Calculated properties

Compound, Symmetry, Case, Functional, Remark, Energy of formation [eV]
In2NP, #156, "neutral H_{i} center, 36-atom cell, from the pure elements", r2SCAN+D3(BJ), doubtful, -0.3
In3AlN2P2, Amm2, "neutral Al vacancy, 32-atom cell, from the pure elements", SevenNet-l3i5 (machine-learned potential), -, 3.5
CsCuBr3, C2221, "neutral Cs vacancy (18-fold site), 40-atom cell, from the pure elements", SOGGA, doubtful: it includes the strain energy of another functional's geometry, 4.3
YFePdSi2, #119, "neutral V_{Pd} center, 25-atom cell, from the pure elements", DFT (PBEsol), -, 1.9
Pt8Te, #139, "neutral V_{Pt} center (next to 10 Pt and 2 Te), 27-atom cell, Pt-rich", HSE06 hybrid DFT, doubtful: it includes the strain energy of another functional's geometry, 0.1
PdZn5, #189, "neutral V_{Zn} center (next to 2 Pd and 10 Zn), 36-atom cell, Pd-rich", r2SCAN+SOC, -, 0.5
HfFeB4, #65, "neutral Fe_{B} center (site 1 of 3), 24-atom cell, from the pure elements", MACE-MPA-0 (machine-learned potential), -, 3.2
Au12CuIn3, #38, "neutral V_{Au} center (site 5 of 7), 32-atom cell, from the pure elements", DFT (PBEsol), -, 0.3
Mg2In3GaO8, #166, "neutral Ga_{In} center, 56-atom cell, from the pure elements", PET-OMat-S (machine-learned potential), -, -0.7
La2Pt4Al3Sn, #115, "neutral V_{Pt} center (site 1 of 3), 30-atom cell, from the pure elements", r2SCAN meta-GGA, -, 2.2
CdZn3Te4, #1, "neutral V_{Zn} center (site 1 of 3), 32-atom cell, from the pure elements", HSE06 hybrid DFT, doubtful: it includes the strain energy of another functional's geometry, 3.3
Ti5In6, Immm, "neutral Ti vacancy (site 2 of 3), 33-atom cell, Ti-rich", DFT (PBEsol), -, -0.6
Ca2Au3Sn2, C2/m, "neutral Ca vacancy (next to 6 Au, 2 Ca and 6 Sn), 42-atom cell, from the pure elements", HSE06 hybrid DFT, doubtful: it includes the strain energy of another functional's geometry, 3.1
cubic RbMnCl3, -, "neutral V_{Mn} center, 40-atom cell, from the pure elements", DFT-LDA, doubtful: it includes the strain energy of another functional's geometry, 0.9
Zr2TiN, #71, "neutral C_{i} center, 36-atom cell, from the pure elements", r2SCAN+SOC, -, -2.0
Ga2Al4As3Sb3, Pm, "neutral As vacancy (site 2 of 3), 24-atom cell, from the pure elements", r2SCAN meta-GGA, -, 3.9
Mg6YTi, #123, "neutral Y_{Mg} center (site 2 of 2), 32-atom cell, from the pure elements", SevenNet-l3i5 (machine-learned potential), -, 0.2
MoIr4Cu3Al4, C2, "neutral Al vacancy (next to 5 Al, 5 Cu and 2 Ir), 36-atom cell, from the pure elements", PET-MAD-S 1.6 (machine-learned potential), -, 1.6
Mg2HfPt3, #164, "neutral V_{Mg} center (next to 3 Hf, 3 Mg and 8 Pt), 36-atom cell, from the pure elements", r2SCAN+SOC, doubtful: it includes the strain energy of another functional's geometry, 2.5
TiNb3C2N2, #160, "neutral H_{i} center, 32-atom cell, from the pure elements", DFT-LDA, doubtful: it includes the strain energy of another functional's geometry, 1.2
Ti3Te, #223, "neutral V_{Te} center, 32-atom cell, Ti-rich", DFT (PBEsol), -, 3.1
BaPt4In, #216, "neutral V_{In} center, 24-atom cell, from the pure elements", r2SCAN+SOC, -, 0.7
PtNi5Al6, #47, "neutral V_{Ni} center (site 3 of 3), 24-atom cell, from the pure elements", HSE06 hybrid DFT, doubtful: it includes the strain energy of another functional's geometry, 1.1
SrAg2Te2, #139, "neutral V_{Ag} center, 25-atom cell, from the pure elements", r2SCAN meta-GGA, -, 0.6